{"compound": "Mn substituting for Al at the Σ9 (221)[1-10] symmetric tilt grain boundary in CsCl-type RuAl", "system": "one solute atom per 0.80 nm²", "method": "r2SCAN", "remark": "not checked against measurements", "solute segregation energy to the energetically preferred site from a substitutional site in bulk RuAl (negative if bound) [eV]": -0.03}